Computed values

crystal & space group & method & remark & 300 K thermoelectric power (TEP) without doping [μV K⁻¹] & 600 K thermoelectric power (TEP) without doping [μV K⁻¹] & 900 K thermoelectric power (TEP) without doping [μV K⁻¹] \\
\hline
B20 PtAl & P213 & HSE06 + SOC & - & 17 & 30 & 38 \\
CaZn2Sb2 & P-3m1 & r²SCAN + SOC & The undoped crystal's own electrons and holes change the coefficient by 10 μV/K or more up to 10¹⁹ per cm³ at 300 K, up to 10¹⁹ at 600 K and up to 10²⁰ at 900 K, and the second set's often at heavier doping and lower temperature too. Those values, of which some even have their sign reversed, hang on the overlap, and on giving electrons and holes the same relaxation time. r2SCAN can close a real gap. HSE06 gives these bands a gap of 0.27 eV & -79 & -82 & -83 \\